Task: estimate the PBEsol result for La<sub>Ba</sub> in BaMgAu<sub>2</sub>Al<sub>2</sub> [P-3m1, trigonal] (1 out of 9) (remark: doubtful).
Answer: substitution energy -0.1 eV

Task: estimate the PBEsol result for a (110) slab of MnCo<sub>5</sub> [P4/mmm, tetragonal] (film thickness 10.3 Å) (remark: doubtful).
Answer: surface energy 3.0 J/m²

Q: What does PBEsol give for a (11-20) slab of ordered Sr<sub>0.5</sub>Ca<sub>0.5</sub>AuGa [P-3m1, trigonal] (film thickness 4.6 Å)?
A: The surface energy is 0.9 J/m².

Q: What does WC give for a (010) slab of BaAg<sub>5</sub>Ga<sub>2</sub> [Immm, orthorhombic] (film thickness 3.8 Å)?
A: The work function is 3.5 eV.

Q: What does MS1 give for a (110) film of Rh4Pt5 (about 12 Å thick ({100} on the underlying cubic axes), with Ir for the outermost Pt)?
A: The density of states within about 0.2 eV of the Fermi level is 1.427 states/eV per atom.

Task: estimate the LDA result for Zr<sub>Y</sub> in KYSiS<sub>4</sub> [P2<sub>1</sub>, monoclinic] (1 out of 4) (remark: doubtful: it includes the strain energy of another functional's geometry).
Answer: substitution energy 2.2 eV

Task: estimate the LDA result for Sb substituting for P (site 1 of 7) in Ga7AlP7As [Cm] (1 in 14) (remark: doubtful: it includes the strain energy of another functional's geometry).
Answer: substitution energy 1.0 eV

Q: What does r2SCAN-L give for Ta substituting for Ti in ZrTi2Te6 [P-31m] (1 in 6) (remark: doubtful: it includes the strain energy of another functional's geometry)?
A: The substitution energy is 1.3 eV.

Q: What does HSE06 give for a (110) slab of Rb<sub>3</sub>CoH<sub>6</sub> [Fm-3m, cubic] (film thickness 6.0 Å)?
A: The computed band gap is 2.7 eV.

Q: What does r2SCAN give for LaY<sub>3</sub>Co<sub>2</sub>In<sub>2</sub> [Cm, monoclinic]?
A: The mean distance from La to its 2 nearest neighbours is 2.499 Å and the mean distance from Y to its 2 nearest neighbours is 2.692 Å.

Task: estimate the HSE06 result for neutral Vac<sub>O</sub> (next to 2 Nb and 1 Zr) in ZrNbNO<sub>3</sub> [P2<sub>1</sub>, monoclinic] (24 atoms per supercell).
Answer: computed widest gap near the Fermi level 2.140 eV and computed gap between filled and empty levels 0.982 eV

Q: What does LDA+U+SOC give for a (10-10) slab of EuCdSn [P6<sub>3</sub>mc, hexagonal] (film thickness 4.2 Å)?
A: The work function is 4.0 eV.

Q: What does PBEsol give for Cd substituting for Nb in NbTe4 [C2/c] (1 in 6) (remark: doubtful)?
A: The substitution energy is 2.4 eV.

Q: What does LDA give for a (11-20) slab of KBiSSe [R3m, rhombohedral] (film thickness 4.2 Å) (remark: doubtful: it includes the strain energy of another functional's geometry)?
A: The surface energy is 0.3 J/m².

Task: estimate the vdW-DF3-opt2 result for a (101) slab of RhPt<sub>2</sub>Zn<sub>3</sub> [P4/mmm, tetragonal] (film thickness 11.4 Å).
Answer: work function 4.9 eV

Task: estimate the B3PW91 result for InSbSTe<sub>2</sub> [P1, triclinic].
Answer: computed widest gap near the Fermi level 1.076 eV and computed gap between filled and empty levels 1.076 eV

Task: estimate the HSE06 result for neutral Vac<sub>S</sub> in a sheet of PtS<sub>2</sub> (36 atoms per supercell).
Answer: height between the outermost atoms 2.482 Å, mean outward shift of the defect site's first shell of neighbours -0.029 Å and largest shift of a host atom 0.079 Å

Q: What does r2SCAN+D3(BJ)-ATM give for Ca<sub>Ti</sub> in cubic SrTiO<sub>3</sub> (1 out of 8)?
A: The net spin moment of the cell is 2 μB and the largest spin moment on one atom is 0.137 μB.

Task: estimate the PBEsol result for a (110) slab of IrRhZnSn [F-43m, cubic] (film thickness 11.0 Å).
Answer: work function 5.0 eV

Task: estimate the HSE06 result for neutral Vac<sub>Ni</sub> in YNi<sub>2</sub>In [P6<sub>3</sub>/mmc, hexagonal] (vs. pure elements, 32 atoms/cell) (remark: doubtful: it includes the strain energy of another functional's geometry).
Answer: defect formation energy 0.7 eV

Q: What does LDA give for neutral O<sub>i</sub> in V [Pm-3n, cubic] (32 atoms per supercell)?
A: The density of states within about 0.4 eV of the Fermi level is 1.247 states/eV per atom.

Task: estimate the r2SCAN+D4 result for AuCuGa<sub>2</sub>O<sub>4</sub> [P-6m2, hexagonal].
Answer: computed smallest direct gap 1.864 eV

Q: What does PBEsol give for MoRuGe [P-6m2]?
A: The energy of formation is -0.2 eV per atom.

Task: estimate the LDA result for a (100) slab of PbFCl-type CeOCl [P4/nmm, tetragonal] (film thickness 6.0 Å) (remark: doubtful: it includes the strain energy of another functional's geometry).
Answer: surface energy 1.0 J/m²

Task: estimate the PBEsol result for a (110) slab of LaYRhCu [F-43m, cubic] (film thickness 12.3 Å).
Answer: work function 2.9 eV

Q: What does TPSS give for the (100) surface of SiGe [C2] (7.9 Å film, hydrogen-capped)?
A: The ionization potential is 5.1 eV.

Q: What does PBEsol+D3(BJ) give for a (311) slab of fcc Ag (film thickness 9.8 Å)?
A: The work function is 4.3 eV.
Measurements on Ag (Fm-3m) find a work function of 4.6 eV (approximate).

Task: estimate the r2SCAN+rVV10 result for neutral Vac<sub>Ga</sub> in Zn<sub>3</sub>GaAlN<sub>4</sub> [Cc, monoclinic] (36 atoms per supercell).
Answer: net spin moment of the cell 3 μB and largest spin moment on one atom 0.618 μB

Task: estimate the LDA result for a (110) slab of MoRh [P4/mmm, tetragonal] (film thickness 11.5 Å).
Answer: density of states within about 0.2 eV of the Fermi level 0.911 states/eV per atom

Q: What does r2SCAN+D3(BJ) give for Na<sub>Zr</sub> in ZrRu<sub>3</sub>C [Pm-3m, cubic] (1 out of 8)?
A: The substitution energy is 3.6 eV.

Task: estimate the r2SCAN+D4 result for a (010) slab of Mg<sub>2</sub>Zn<sub>3</sub>Al<sub>2</sub> [C2/m, monoclinic] (film thickness 10.2 Å).
Answer: work function 4.2 eV

Q: What does mBEEF give for neutral Nb<sub>Zr</sub> (site 2 of 2) in Zr<sub>2</sub>Ti<sub>2</sub>NbN<sub>5</sub> [R3m, rhombohedral] (40 atoms per supercell) (remark: doubtful: the cells may differ in a second way, such as a distortion that only some of them made, so their differences needn't come from the stated change)?
A: The density of states within about 0.4 eV of the Fermi level is 0.379 states/eV per atom.